{"formula": "gas-phase dissociation YCl2(NEtMe)⁺ (rearranged) → YCl(NEtMe)⁺ (rearranged) + Cl", "xc": "ωB97M-V//ωB97X-D3(BJ)", "remark": "not checked against measurements", "dissociation energy at 0 K [eV]": 3.25}
{"formula": "unimolecular dissociation pathway (CF3)2CO⁻ → CF3⁻ + CF3CO in vacuum", "case": "parent molecule: hexafluoroacetone", "xc": "ωB97M-V//ωB97X-D3(BJ)", "remark": "not checked against measurements", "dissociation energy at 0 K [eV]": 3.13}
{"formula": "gas-phase dissociation InH2(NEtMe)⁺ → InH2 + NEtMe⁺ (rearranged)", "xc": "ωB97M-V//ωB97X-D3(BJ)", "remark": "not checked against measurements", "dissociation energy at 0 K [eV]": 0.58}
{"formula": "removal of a neutral OH fragment from MoCl4(OH)⁺ in vacuum to leave MoCl4⁺", "xc": "ωB97M-V//ωB97X-D3(BJ)", "remark": "not checked against measurements", "dissociation energy at 0 K [eV]": 2.14}
{"formula": "gas-phase dissociation AuCl(PMe3)⁻ (in loosely held pieces) → AuCl⁻ + PMe3", "xc": "ωB97M-V//ωB97X-D3(BJ)", "remark": "not checked against measurements; the ion is at best metastable; a dipole-bound anion wouldn't show in this basis", "dissociation energy at 0 K [eV]": 0.39}
{"formula": "the gas-phase dissociation SnCl3(OEt)⁺ → SnCl3 + OEt⁺ (rearranged)", "xc": "ωB97M-V//ωB97X-D3(BJ)", "remark": "not checked against measurements; the ion is at best metastable", "dissociation energy at 0 K [eV]": -0.48}
{"formula": "gas-phase fragmentation of the MoH anion to H⁻ and neutral Mo", "xc": "ωB97M-V//ωB97X-D3(BJ)", "remark": "not checked against measurements; a ground state's spin is unsure", "dissociation energy at 0 K [eV]": 2.13}
{"formula": "removal of a neutral NC4H8 fragment from GaCl2(NC4H8)⁺ in vacuum to leave GaCl2⁺", "case": "ligand: pyrrolidino", "xc": "ωB97M-V//ωB97X-D3(BJ)", "remark": "not checked against measurements", "dissociation energy at 0 K [eV]": 3.17}
{"formula": "the gas-phase dissociation GaMe2(OSiH3)⁺ → GaMe2 + SiH3O⁺ (rearranged)", "xc": "ωB97M-V//ωB97X-D3(BJ)", "remark": "not checked against measurements", "dissociation energy at 0 K [eV]": 1.85}
{"formula": "the gas-phase dissociation SiH2(SMe)⁻ → SiH2⁻ + SMe", "xc": "ωB97M-V//ωB97X-D3(BJ)", "remark": "not checked against measurements", "dissociation energy at 0 K [eV]": 3.36}
{"formula": "gas-phase reaction CuF(OH)⁻ → Cu(OH)⁻ + F", "xc": "ωB97M-V//ωB97X-D3(BJ)", "remark": "not checked against measurements; the double hybrid and the other functionals disagree", "dissociation energy at 0 K [eV]": 5.93}
{"formula": "the gas-phase dissociation NbEtCl4⁺ → NbEtCl3⁺ + Cl", "xc": "ωB97M-V//ωB97X-D3(BJ)", "remark": "not checked against measurements", "dissociation energy at 0 K [eV]": 1.68}
{"formula": "the gas-phase dissociation NbO(OH)3⁻ → NbO(OH)2 + OH⁻", "xc": "ωB97M-V//ωB97X-D3(BJ)", "remark": "not checked against measurements", "dissociation energy at 0 K [eV]": 3.59}
{"formula": "gas-phase dissociation Ta(OEt)2⁻ → Ta(OEt)⁻ + OEt", "xc": "ωB97M-V//ωB97X-D3(BJ)", "remark": "not checked against measurements; a ground state's spin is unsure; a structure keeps a stray imaginary mode", "dissociation energy at 0 K [eV]": 5.39}
{"formula": "loss of NH2⁺ from gaseous ZrCl(NH2)3⁺ to leave neutral ZrCl(NH2)2", "xc": "ωB97M-V//ωB97X-D3(BJ)", "remark": "not checked against measurements", "dissociation energy at 0 K [eV]": 6.69}
{"formula": "gas-phase dissociation of the loosely bound HCOCl⁻ complex into CHCl⁻ and O", "xc": "ωB97M-V//ωB97X-D3(BJ)", "remark": "not checked against measurements", "dissociation energy at 0 K [eV]": 7.21}
{"formula": "gas-phase dissociation B(CH2Ph)Cl2⁻ → B(CH2Ph)Cl + Cl⁻", "xc": "ωB97M-V//ωB97X-D3(BJ)", "remark": "not checked against measurements", "dissociation energy at 0 K [eV]": 1.93}
{"formula": "the gas-phase dissociation CF3CHFCF3⁺ → CF3CHCF3 + F⁺", "case": "parent molecule: 1,1,1,2,3,3,3-heptafluoropropane", "xc": "ωB97M-V//ωB97X-D3(BJ)", "remark": "not checked against measurements", "dissociation energy at 0 K [eV]": 9.84}
{"formula": "gas-phase dissociation InCl3(NCMe)⁻ (in loosely held pieces) → InCl2(NCMe)⁻ (as loosely held pieces) + Cl", "case": "NCMe: acetonitrile", "xc": "ωB97M-V//ωB97X-D3(BJ)", "remark": "not checked against measurements", "dissociation energy at 0 K [eV]": 2.77}
{"formula": "the gas-phase dissociation IrHCl3⁺ → IrCl3 + H⁺", "xc": "ωB97M-V//ωB97X-D3(BJ)", "remark": "not checked against measurements", "dissociation energy at 0 K [eV]": 6.79}
{"formula": "the gas-phase dissociation RuMeCl⁻ → RuCl + CH3⁻", "xc": "ωB97M-V//ωB97X-D3(BJ)", "remark": "not checked against measurements", "dissociation energy at 0 K [eV]": 4.20}
{"formula": "the gas-phase dissociation Ti(NCO)(OMe)3⁻ → Ti(OMe)3 + NCO⁻", "xc": "ωB97M-V//ωB97X-D3(BJ)", "remark": "not checked against measurements", "dissociation energy at 0 K [eV]": 1.90}
{"formula": "Ta⁺ + F dissociation channel of isolated TaF⁺", "xc": "ωB97M-V//ωB97X-D3(BJ)", "remark": "not checked against measurements; includes a large, rough spin-orbit shift; an atom's spin-orbit lowering may be too small", "dissociation energy at 0 K [eV]": 5.88}
{"formula": "reaction H2O2⁺(g) → HO2⁺(g) + H(g)", "case": "parent molecule: hydrogen peroxide", "xc": "ωB97M-V//ωB97X-D3(BJ)", "remark": "not checked against measurements", "dissociation energy at 0 K [eV]": 4.36}